Sr2RhGa in R3m, (11-20) surface, 6.4 Å film by PBEsol => surface energy 0.76 J/m^2
Au₃Ge₂(010) in P-1, 21.0 Å film by LDA (remark: doubtful: it includes the strain energy of another functional's geometry) => surface energy 0.98 J/m^2